{"compound": "O vacancy near the a-Al₂O₃/c-In₂O₃(001) (bixbyite) interface", "system": "0.0 Å into the amorphous Al2O3 from interface 2, at a site bonded to 2 Al + 2 In", "method": "DFT-r2SCAN", "remark": "one site in one model; a metastable level in HSE06; the defect moves or rebonds away from this site; a nearby site is lower; a lower state of another sort isn't counted; not converged with the cell's size; the same calculation in HSE06 missed its lab check", "ε(+1/0) − E_VBM of bixbyite In₂O₃ [eV]": 1.56}